- fluorine substituting for oxygen at the 180-degree domain wall on (100) in tetragonal BaTiO₃, biaxially clamped to SrTiO₃ along a and b, defect charge state +1, located at (0.5, 0.5, 0) of the paraelectric parent cell, periodic wall area 65 Å² per defect, wall moved without bending: PBEsol on r²SCAN+rVV10 geometries (remark: not checked against measurements; the defect partly reverses its neighbours; uncorrected for its images' field, which can attract the wall) activation energy for the domain wall to step through the defect (easier direction) 0.165 eV, energy barrier for the domain wall to step through the defect in the harder direction 0.165 eV, Ea for domain-wall motion past the defect (overall, easy direction) 0.367 eV, overall migration barrier of the domain wall past the defect in the harder direction 0.368 eV
- otherwise clean AlAs(110) surface, reaction Cl* + H* → HCl(g) (recombinative desorption) at two top atoms that face each other across a trough (Al-Cl and As-H), periodic cell with a 1.36 nm² cross section: rev-vdW-DF2//r²SCAN+rVV10 (remark: r2SCAN+rVV10 missed its lab check on barriers; no saddle was found) reaction barrier 1.41 eV
- Ru interstitial in a-Ge₂As₃Se₅, defect charge +1, energetically preferred site of each cell, arithmetic mean over cells: DFT-r2SCAN (remark: this method missed its lab check; a learned potential made the glass; the guest binds to a flaw of the glass in some cells) nearest-neighbor distance of Ru 2.38 Å
- alpha-Al₂O₃ (R-3c), complex of a Cl substitutional on O and a Ga substitutional on Al, charge 0, spin 1/2, about C1 symmetry, nucleus: O with 3 Al at 1.81 to 1.90 Å and 1 Ga at 2.03 Å, 2.03 Å from the atom with the most spin: DFT-HSE06 (remark: this charge is never the stable one) principal component of A(¹⁷O) with the smallest absolute value -133 MHz, principal component of A(¹⁷O) with the second-largest magnitude -134 MHz, ¹⁷O principal hyperfine coupling constant (largest in magnitude) -188 MHz, core contribution to the ¹⁷O Fermi contact term 12.8 MHz
- reaction AlBr* + H* → Al* + HBr* on Al-terminated D023-ZrAl3(110): harmonic transition-state theory on r²SCAN+rVV10//rev-vdW-DF2 (remark: the same calculation in rev-vdW-DF2 missed its lab check on barriers; the path's real top is probably higher; only an estimate, as no saddle converged) base-10 logarithm of the per-site forward rate constant in s⁻¹ at 200 °C and unit coverages -5.2, base-10 logarithm of the per-site forward rate constant in s⁻¹ at 300 °C and unit coverages -1.8, base-10 logarithm of the per-site forward rate constant in s⁻¹ at 400 °C and unit coverages 0.6, log₁₀(k_−1/s⁻¹), reverse step, per site with θ = 1 for each reacting adsorbate, T = 300 °C 12.3
- 4H-SiC (P63mc), Ru on Si's site, 4H polytype, charge -1, spin 1/2, on the hexagonal site of Si, about Cs symmetry: r²SCAN on HSE06 geometries total spin population on the C atoms 0.32 electrons, total spin population on the Ru atoms 0.42 electrons, total spin population on the Si atoms 0.26 electrons
- amorphous In-Ga-Zn oxide (In:Ga:Zn = 2:1:3), Zn atom (bonded to 4 O; 2.65 Å from the defect) at interstitial H (charge +1; as a hydroxyl; nearest metals Zn at 2.4 Å, In at 2.5 Å, Zn at 2.7 Å, In at 2.7 Å and Ga at 3.0 Å): DFT-r2SCAN (remark: such values missed their lab check; a learned potential made the glass; includes a lasting rearrangement of the glass) ⁶⁷Zn quadrupole coupling constant (C_Q) 22.4 MHz, electric field gradient asymmetry parameter 0.45
- CH₃CH₂OH* → CH₂CH₂OH* + H* on Mo(110) already carrying 5.3 × 10¹⁴ I adatoms/cm², simulation cell of 1.12 nm² in the surface plane: r²SCAN+rVV10//rev-vdW-DF2 (remark: the same calculation in rev-vdW-DF2 missed its lab check on clean surfaces' barriers; the layer rearranges into a higher form than its reference, and a lower one may exist; the barrier may be too high, as the path starts above the reactants' lowest state) activation energy from the adsorbed reactant 1.21 eV
- bare wurtzite ZnO(10-10), Cl atom (bonded to 2 Zn of the surface) of reacted HCl (split into Cl (on Zn) and H (on O)), coverage 0.75 per nm²: r²SCAN+rVV10 (remark: other products may be lower) minimum adsorbate–substrate bond length d(Cl–Zn) 2.29 Å, distance from Cl to the farthest surface Zn atom bonded to it 2.46 Å, Δz above the uppermost heavy atom of the adsorbate-free surface 1.8 Å
- rhombohedral Sb2Te3 (R-3m), Ba on Sb's site: DFT-HSE06 (remark: this method missed its lab check) most positive stable charge state 0.00 e, lowest charge state that is stable -1 e
- gaseous TaF5(NCMe), name: (acetonitrile)pentafluorotantalum: binary-encounter-Bethe (BEB) theory on G0W0 levels//ωB97X-D3(BJ) (remark: not checked against measurements) σ_ion (total, electron impact, 200 eV) 14.0 Å², σ_ion (total, electron impact, 500 eV) 9.03 Å², σ_ion (total, electron impact, 1000 eV) 5.70 Å²
- non-crystalline Ga-Zn oxide of metal composition Ga:Zn = 5:1, O atom (neighbours Ga at 1.83 Å (which has 5 O), Ga at 1.84 Å (4 O), Zn at 2.11 Å (5 O)), quenched sample no. 3, free of defects: r²SCAN ΔSCF (remark: not checked against measurements; a learned potential made the glass) O 1s BE shift vs. mean O BE of the defect-free film -0.08 eV
- an intermediate of the gas-phase ligand exchange Ti(CH3)Cl3 + Al(C2H5)3 → Ti(C2H5)(CH3)Cl2 + Al(C2H5)2Cl, singlet, with both the old and the new bonds: ωB97X-D3(BJ) r(Ti–Cl) of the scissile bond 2.55 Å, bond order (Mayer) of the Ti–Cl bond broken on going from reactants to products 0.52, r(Al–C) of the scissile bond 2.03 Å, bond order (Mayer) of the Al–C bond broken on going from reactants to products 0.65, r(Ti–C) for the bond made in the reaction 2.43 Å, MBO(Ti–C) for the bond formed during the reaction 0.49
- the aqueous equilibrium [Au(C2H5NO2)(OH)(H2O)2]²⁺ ⇌ [Au(C2H4NO2)(OH)(H2O)]⁺ + H2O + H⁺, ligand, in any protonation state: glycinate: LC-ωPBE-D3(BJ)/SMD//B3LYP-D4 with no outer waters and a literature proton hydration energy (remark: the same calculation in ωB97M-V/SMD missed its lab check; the method's mean absolute error on like measurements is 4.1 log units) acid dissociation exponent at 25 °C -10.3
- P21/c Hf₀.₇₅Zr₀.₂₅O₂ with 6.25% of the cations replaced by Ti, zero external stress, random alloy modelled by one Hf₂₃Zr₇Ti₂O₆₄ SQS: HSE06 on r²SCAN+rVV10 geometries (remark: not checked against measurements) highest occupied level relative to that of the polar Pca2_1 phase, aligned at the anions 0.04 eV, CBM relative to the polar Pca21 phase's CBM, anion-aligned 0.00 eV
- the second transition state in the aqueous cleavage of the Si-O bond of SiF3-OSiH3 (a cluster model of SiO2) by H3PO4, 6 further explicit waters, etchant at 1 mol/L, associative path; at this point: Si-O forms: B3LYP-D4/C-PCM silicon–oxygen separation along the bond to the leaving group 1.675 Å, imaginary-mode frequency νi (magnitude) 86 1/cm, r(Si–O, forming) 3.160 Å, angle of the bond being formed to the leaving-group bond 76 deg
- non-crystalline In–Ga–Zn oxide with [In]:[Ga]:[Zn] = 1:4:1, O atom (bonded to 3 Ga; 3.48 Å from the defect) at interstitial H (charge -1; as H on metal; nearest metals Ga at 1.6 Å, Zn at 1.8 Å, Ga at 2.8 Å, Ga at 2.9 Å and Ga at 3.0 Å): DFT-r2SCAN (remark: not checked against measurements; a learned potential made the glass; usually not the lowest form at this charge; without the cell's charged background, about 0.2 eV higher per unit of positive charge; with the core hole its sign may differ) initial-state ΔBE(O 1s) vs. the O mean in the defect-free film -0.32 eV, O 1s binding energy shift in the initial-state approximation, relative to the same atom without the defect 0.01 eV
- oxidation of the Si-H bond of Si(OSiH₃)(SiH₃)₂-H by H₂O₂ in aqueous NH₃-containing solution, Si(OSiH₃)(SiH₃)₂-H modelling native SiOx on Si, 3 extra explicit H2O, preassociated etchant at 1 mol/L, multistep oxidation: LC-ωPBE-D3(BJ)/SMD//B3LYP-D4 (remark: this method missed its lab check) Gibbs free energy of the reactant complex relative to the separated reactants at 25 °C 28.0 kJ mol⁻¹, Gibbs free energy of the first transition state (Si-O bond formation and H transfer) relative to the separated reactants at 25 °C 34.8 kJ mol⁻¹, Gibbs free energy change for forming the intermediate adduct from the separated reactants at 25 °C 32.0 kJ mol⁻¹, relative Gibbs energy of TS2 at 25 °C (forming H-O, breaking Si-H and O-O, transferring H, separated reactants = 0) 102.2 kJ mol⁻¹, free energy of the product complex with respect to the isolated reactants at 25 °C -419.9 kJ mol⁻¹
- reaction HF* → F* + H* on Si-terminated tetragonal WSi₂(112) precovered with 16.9 F per nm², simulation cell of 1.24 nm² in the surface plane: optB88-vdW//rev-vdW-DF2 (remark: the same calculation in rev-vdW-DF2 missed its lab check on clean surfaces' barriers; the layer has a lower arrangement that the search missed; the surface itself rearranges; may include a further rebuilding of the surface) transition-state energy relative to the gas-phase reactant 0.73 eV, transition-state energy relative to that on the clean surface, both referenced to the gas phase 0.63 eV
- zircon-type ZrSiO₄, complex of a P substitutional on Si and an Y substitutional on Zr, charge 0, atom: Y with 8 O at 2.22 to 2.44 Å, part of the defect: DFT-r2SCAN QTAIM atomic charge of Y in the ground state 2.30 e
- TiSi₂O₆ (amorphous), one N2 molecule, energetically preferred site in one glass model, centered 3.07 Å from the nearest atom of the unperturbed network, closest approach N–O at 2.94 Å: r²SCAN+rVV10 (remark: not checked against measurements; a learned potential made the glass) E(host + dissolved gas) − E(host) − E(free gas) -0.31 eV, ΔZPE of dissolution 0.03 eV
- Sn interstitial in a-HfO₂, midgap Fermi level: DD-PBE0 on r²SCAN geometries (remark: not checked against measurements; a learned potential made the glass) thermodynamically stable charge state 2 e
- ZrSi₂ (Cmcm), O bound to the Zr vacancy, O at a site neighboring 2 Si: RPBE on rescaled r²SCAN geometries (remark: not checked against measurements) ZPE-uncorrected E_bind(O_i–vacancy) with attraction taken as positive 0.71 eV, O–vacancy binding energy (relative to interstitial O, positive for attraction, with r2SCAN ZPE correction) 0.72 eV
- CH₂N* on Si/Ti-terminated Ti₅Si₃(0001): r²SCAN+rVV10//rev-vdW-DF2 (remark: the same calculation in rev-vdW-DF2 missed its lab check; run without spin, with rev-vdW-DF2's change with spin added; the program warned about an electronic state) formation energy E_f with respect to gaseous CH₄, NH₃ and H₂ -0.53 eV